{"formula": "VCo2", "sg": "Immm", "case": "fixed VPt2 cell", "xc": "optB88-vdW", "remark": "doubtful", "mean density of states in a window of roughly ±0.2 eV centred on E_F [states/eV per atom]": 1.754, "⟨v_F⟩ [10⁵ m/s]": 2.066, "spin polarisation of the electronic states near the Fermi level [%]": -43.02, "maximum site-projected spin moment [μB]": 1.351}